[r2SCAN] amorphous form of InGaZnO4, O atom (bonded to 3 Ga; 2.87 Å from the defect) at interstitial H (charge +1; as a hydroxyl; nearest metals Zn at 2.2 Å, Zn at 2.4 Å, In at 2.5 Å, Ga at 2.7 Å and Ga at 2.8 Å) (remark: such values missed their lab check; a learned potential made the glass): electric quadrupole coupling constant C_Q of the O-17 nucleus = 3.17 MHz, electric-field-gradient (EFG) asymmetry η = 0.25
[HSE06 on r2SCAN geometries] amorphous In-Ga-Zn oxide (In:Ga:Zn = 1:3:2), O atom (bonded to 1 In and 2 Ga at 1.83 to 2.19 Å), defect-free, quenched sample 4 (remark: such values missed their lab check; a learned potential made the glass): electric quadrupole coupling constant C_Q of the O-17 nucleus = 5.81 MHz
[LAK on r2SCAN geometries] amorphous InZnO_x (In/Zn = 2/1), O atom (neighbours In at 2.12 Å (which has 5 O), In at 2.18 Å (6 O), In at 2.22 Å (5 O), In at 2.23 Å (6 O); 2.38 Å from the defect) at an O vacancy (charge +2; the missing O was bonded to 3 In and 1 Zn; nearest metals Zn at 1.9 Å, In at 2.1 Å, In at 2.4 Å, In at 2.9 Å and In at 3.3 Å) (remark: such values missed their lab check; a learned potential made the glass; includes a lasting rearrangement of the glass): electric quadrupole coupling constant C_Q of the O-17 nucleus = -1.59 MHz, electric-field-gradient (EFG) asymmetry η = 0.56
[HSE06 on r2SCAN geometries] amorphous In-Ga-Zn-O (In:Ga:Zn = 1:3:6), O atom (bonded to 1 Ga and 2 Zn; 3.03 Å from the defect) at an O vacancy holding one H (charge -1; as H on metal; the missing O was bonded to 1 Ga and 3 Zn; nearest metals Zn at 1.4 Å, Zn at 1.4 Å, Zn at 1.6 Å, Zn at 3.4 Å and Zn at 3.4 Å) (remark: such values missed their lab check; a learned potential made the glass; metals trap two of the electrons, and in HSE06 such forms are almost never as stable as charge +1): electric quadrupole coupling constant C_Q of the O-17 nucleus = 5.50 MHz
[HSE06 on r2SCAN geometries] amorphous InZnO_x (In/Zn = 1/5), O atom (bonded to 3 In; 2.70 Å from the defect) at interstitial H (charge +1; as a hydroxyl; nearest metals Zn at 2.4 Å, In at 2.8 Å, Zn at 2.8 Å, Zn at 2.8 Å and In at 2.9 Å) (remark: such values missed their lab check; a learned potential made the glass; includes a lasting rearrangement of the glass; the sign means little, as η is near 1): electric quadrupole coupling constant C_Q of the O-17 nucleus = 4.13 MHz
[HSE06 on r2SCAN geometries] amorphous form of In2O3, O atom (bonded to 4 In at 2.12 to 2.30 Å), defect-free, melt-quenched sample 1 (remark: such values missed their lab check; a learned potential made the glass): electric quadrupole coupling constant C_Q of the O-17 nucleus = 2.15 MHz
[LAK on r2SCAN geometries] amorphous In-Ga-Zn oxide (In:Ga:Zn = 3:1:2), O atom (neighbours Ga at 1.90 Å (which has 5 O), Zn at 1.91 Å (5 O), In at 2.08 Å (5 O); 2.57 Å from the defect) at an O vacancy (charge +2; the missing O was bonded to 3 In and 1 Zn; nearest metals In at 2.4 Å, In at 2.5 Å, In at 2.6 Å, Zn at 2.8 Å and In at 3.5 Å) (remark: such values missed their lab check; a learned potential made the glass): electric quadrupole coupling constant C_Q of the O-17 nucleus = 4.49 MHz, electric-field-gradient (EFG) asymmetry η = 0.78
[LAK on r2SCAN geometries] amorphous In-Ga-Zn-O (In:Ga:Zn = 4:2:3), O atom (bonded to 3 In and 1 Zn; to 2 In and 1 Zn without the defect; 3.58 Å from the defect) at interstitial H (charge -1; as a hydroxyl; nearest metals Zn at 2.5 Å, Zn at 2.5 Å, In at 2.6 Å, In at 2.9 Å and In at 3.0 Å) (remark: such values missed their lab check; a learned potential made the glass; it may ionize in a larger cell; metals trap two of the electrons, and in HSE06 such forms are almost never as stable as charge +1): electric quadrupole coupling constant C_Q of the O-17 nucleus = 2.32 MHz
[LAK on r2SCAN geometries] amorphous InZnO_x (In/Zn = 1/2), O atom (bonded to 2 In and 2 Zn at 1.97 to 2.20 Å) (the higher in coupling of 2 such), defect-free, melt-quenched sample 1 (remark: such values missed their lab check; a learned potential made the glass): electric quadrupole coupling constant C_Q of the O-17 nucleus = 1.98 MHz
[r2SCAN] amorphous In-Ga-Zn oxide (In:Ga:Zn = 1:2:1), O atom (bonded to 1 In, 1 Ga and 1 Zn; 3.19 Å from the defect) at an O vacancy holding one H (charge +1; as H on metal; the missing O was bonded to 1 In, 2 Ga and 1 Zn; nearest metals Ga at 1.8 Å, Ga at 2.1 Å, In at 2.2 Å, Zn at 2.4 Å and Zn at 3.6 Å) (remark: such values missed their lab check; a learned potential made the glass): electric quadrupole coupling constant C_Q of the O-17 nucleus = 4.40 MHz, electric-field-gradient (EFG) asymmetry η = 0.78
[r2SCAN] amorphous Ga-Zn oxide (Ga:Zn = 1:5), O atom (bonded to 4 Zn; 3.08 Å from the defect) at interstitial H (charge -1; as H on metal; nearest metals Zn at 1.6 Å, Zn at 1.8 Å, Zn at 1.9 Å, Zn at 3.3 Å and Zn at 3.4 Å) (remark: such values missed their lab check; a learned potential made the glass; usually not the lowest form at this charge): electric quadrupole coupling constant C_Q of the O-17 nucleus = 1.52 MHz, electric-field-gradient (EFG) asymmetry η = 0.50
[r2SCAN] amorphous In-Ga-Zn-O (In:Ga:Zn = 1:1:2), O atom (bonded to 1 In and 2 Zn; 3.58 Å from the defect) at an O vacancy (charge 0; the missing O was bonded to 2 Ga and 1 Zn; nearest metals Ga at 1.6 Å, Ga at 1.6 Å, Zn at 2.4 Å, Zn at 3.2 Å and Zn at 3.6 Å) (remark: such values missed their lab check; a learned potential made the glass): electric quadrupole coupling constant C_Q of the O-17 nucleus = 3.64 MHz, electric-field-gradient (EFG) asymmetry η = 0.55
[HSE06 on r2SCAN geometries] amorphous In-Ga-Zn oxide (In:Ga:Zn = 2:1:1), O atom (bonded to 2 In and 1 Zn; 2.77 Å from the defect) at an O vacancy holding one H (charge +1; as H on metal; the missing O was bonded to 2 In and 1 Ga; nearest metals In at 2.1 Å, In at 2.4 Å, Zn at 2.6 Å, Ga at 2.7 Å and Zn at 3.1 Å) (remark: such values missed their lab check; a learned potential made the glass): electric quadrupole coupling constant C_Q of the O-17 nucleus = 4.95 MHz
[r2SCAN with semicore states] amorphous GaZnO_x (Ga/Zn = 5/1), O atom (bonded to 3 Ga at 1.82 to 1.97 Å) (the lower in coupling of 2 such), defect-free, melt-quenched sample 1 (remark: such values missed their lab check; a learned potential made the glass): electric quadrupole coupling constant C_Q of the O-17 nucleus = 6.18 MHz
[r2SCAN with semicore states] amorphous In-Ga-Zn oxide (In:Ga:Zn = 2:2:1), O atom (bonded to 1 In, 1 Ga and 1 Zn at 1.83 to 2.18 Å), defect-free, quenched sample 8 (remark: such values missed their lab check; a learned potential made the glass; the sign means little, as η is near 1): electric quadrupole coupling constant C_Q of the O-17 nucleus = -3.03 MHz
[r2SCAN] amorphous InZnO_x (In/Zn = 1/3), O atom (bonded to 4 Zn at 1.97 to 2.09 Å), defect-free, melt-quenched sample 4 (remark: such values missed their lab check; a learned potential made the glass): electric quadrupole coupling constant C_Q of the O-17 nucleus = -2.18 MHz, electric-field-gradient (EFG) asymmetry η = 0.48